{"formula": "Al₂Pt₂PdFeTi₂", "sg": "P4̄m2", "xc": "r2SCAN", "E_form [eV/atom]": -0.9}
{"formula": "Al₄MnZnSe₈", "sg": "C2", "xc": "r2SCAN", "E_form [eV/atom]": -1.0}